Calculated properties

Formula	Symmetry	Theory	Result
La2NpO4S	R-3m	harmonic phonons (r2SCAN+U, with PBEsol+U's Born charges)	lowest q = 0 optical phonon wavenumber at the r2SCAN+U level (negative for an unstable mode) 90 1/cm; max. phonon frequency at q = 0 (r2SCAN+U, without NAC) 541 1/cm; min ω_ph(q) over cell-doubling q (r2SCAN+U, < 0 if imaginary) -85 1/cm; wavenumber of the largest imaginary mode at the r²SCAN+U level (written as negative, 0 if absent) -85 1/cm; upper limit of the r²SCAN+U phonon spectrum 555 1/cm
magnesium vanadium oxide Mg4VO5	P-3m1	harmonic phonons (r2SCAN+U, with PBEsol+U's Born charges)	lowest q = 0 optical phonon wavenumber at the r2SCAN+U level (negative for an unstable mode) 50 1/cm; max. phonon frequency at q = 0 (r2SCAN+U, without NAC) 712 1/cm; min ω_ph(q) over cell-doubling q (r2SCAN+U, < 0 if imaginary) 24 1/cm; wavenumber of the largest imaginary mode at the r²SCAN+U level (written as negative, 0 if absent) 0 1/cm; upper limit of the r²SCAN+U phonon spectrum 716 1/cm; average phonon frequency (r2SCAN+U) 390 1/cm